Sr3NiAu in C2/m, No. 12
functional: HSE06 hybrid DFT
calculated energy band gap: 0.00 eV